| formula | space group | theory | remark | shortest distance from Ni to its first shell of neighbours [Å] | longest distance from Ni to its first shell of neighbours [Å] |
|---|---|---|---|---|---|
| Li2NiZrO4 | C2/m, monoclinic | DFT (PBE) | - | 2.131 | 2.131 |
| MnFe2Ni | C2/m | DFT (PBEsol) | doubtful | 2.429 | 2.465 |
| Co2Ni3Si10 | C2/m, monoclinic | DFT (PBE) | - | 2.331 | 2.371 |
| RuPtNi2Ge4 | Pm | DFT (PBEsol) | - | 2.405 | 2.988 |
| CdNi3O4 | C2/m | DFT (PBEsol) | - | 2.017 | 2.168 |
| TiWNi2Si4 | P2/m | DFT (PBE) | - | 2.347 | 2.471 |
| Ni4SiGe3 | P21/m | DFT-LDA | - | 2.254 | 2.765 |
| NaNiSe2 | C2/c, monoclinic | DFT (PBEsol) | - | 2.278 | 2.319 |
| Co3Ni | P2/m, monoclinic | DFT (PBEsol) | - | 2.429 | 2.461 |